When the phosphorus vacancy (VP) in gallium(III) phosphide (charge -2, spin 1/2, about C2 symmetry, nucleus: P with 4 Ga at 2.34 to 2.39 Å, 4.49 Å from the atom with the most spin, mean of 2 alike) is calculated with HSE06 hybrid DFT (remark: this charge is never the stable one; the isotropic part lacks core polarization), the eigenvalue of A(³¹P) closest to zero is 58.4 MHz, the ³¹P hyperfine parameter Ayy (principal value of intermediate magnitude) is 59.6 MHz and the ³¹P A-tensor principal component of greatest magnitude is 82.3 MHz.